SnO/Mo0.25W0.75Se2 bilayer by HSE06 with r2SCAN's spin-orbit shift -> theoretical Eg(Mo0.25W0.75Se2) 1.74 eV, theoretical Eg(SnO) 3.96 eV
Bi2Te2Se on SnS2 by HSE06 with r2SCAN's spin-orbit shift -> theoretical Eg(SnS2) 2.46 eV
HfNI on In2Se3-tet by HSE06 with r2SCAN's spin-orbit shift -> theoretical Eg(In2Se3-tet) 1.50 eV, theoretical Eg(HfNI) 1.37 eV
PtSe2/Sb2Te3 bilayer by HSE06 with r2SCAN's spin-orbit shift -> theoretical Eg(Sb2Te3) 0.718 eV, theoretical Eg(PtSe2) 1.74 eV
PtSeS/WSe2 bilayer by HSE06 with r2SCAN's spin-orbit shift -> theoretical Eg(WSe2) 1.72 eV, theoretical Eg(PtSeS) 2.11 eV
CaI2/SiH bilayer by HSE06 with r2SCAN's spin-orbit shift -> theoretical Eg(SiH) 2.91 eV, theoretical Eg(CaI2) 4.65 eV
CH/HfSe2 bilayer by HSE06 with r2SCAN's spin-orbit shift (remark: unreliable, as it has next to no gap) -> theoretical Eg(HfSe2) 1.13 eV, theoretical Eg(CH) 4.32 eV
MoSeS/PtSeS bilayer by HSE06 with r2SCAN's spin-orbit shift -> theoretical Eg(PtSeS) 2.11 eV, theoretical Eg(MoSeS) 1.94 eV
WTeSe/HfSe2 bilayer by HSE06 with r2SCAN's spin-orbit shift -> theoretical Eg(HfSe2) 1.13 eV, theoretical Eg(WTeSe) 1.49 eV
CdI2 on HfSeS by HSE06 with r2SCAN's spin-orbit shift -> theoretical Eg(HfSeS) 1.41 eV, theoretical Eg(CdI2) 3.12 eV
PbI2/WSTe bilayer by HSE06 with r2SCAN's spin-orbit shift -> theoretical Eg(WSTe) 1.65 eV, theoretical Eg(PbI2) 2.54 eV
MgAl2S4/SnS2 bilayer by HSE06 with r2SCAN's spin-orbit shift -> theoretical Eg(SnS2) 2.46 eV, theoretical Eg(MgAl2S4) 3.02 eV
BiOI/In2Se3-tet bilayer by HSE06 with r2SCAN's spin-orbit shift -> theoretical Eg(In2Se3-tet) 1.50 eV, theoretical Eg(BiOI) 2.01 eV
ZrNI/ZrSe2 bilayer by HSE06 with r2SCAN's spin-orbit shift -> theoretical Eg(ZrSe2) 1.08 eV, theoretical Eg(ZrNI) 1.17 eV
HfNCl/BiTeI bilayer by HSE06 with r2SCAN's spin-orbit shift -> theoretical Eg(BiTeI) 1.17 eV, theoretical Eg(HfNCl) 3.37 eV
MoSe2/ZrSe2 bilayer by HSE06 with r2SCAN's spin-orbit shift -> theoretical Eg(ZrSe2) 1.08 eV, theoretical Eg(MoSe2) 1.79 eV